Sn_5 cluster on β-Si3N4(10-10) with 4.5 NH2 and 4.5 NH groups per nm², most stable structure located, not reacted with the substrate | DFT-PBEsol (remark: the same calculation in r2SCAN+rVV10 missed its lab check; may include a change of the surface itself) | binding energy per atom relative to isolated adatoms (positive = bound) 1.60 eV | binding energy of one atom to the rest of the adsorbed cluster, relative to an isolated adatom (positive if bound) 2.28 eV
a 6-atom Pd cluster on TiN(111), with a full layer of O in the places of the next N, lowest form found, unreacted with the surface | DFT-PBEsol (remark: the same calculation in r2SCAN+rVV10 missed its lab check; an idealized termination) | binding energy per atom relative to isolated adatoms (positive = bound) 0.91 eV | binding energy of one atom to the rest of the adsorbed cluster, relative to an isolated adatom (positive if bound) 1.50 eV | energy per atom above the bulk-metal reference 1.77 eV | E_bind per atom, free-atom reference (positive = stable) 2.68 eV | energy to split into supported clusters of 4 and 2 atoms 2.33 eV | energy to split into supported clusters of 3 and 3 atoms 3.39 eV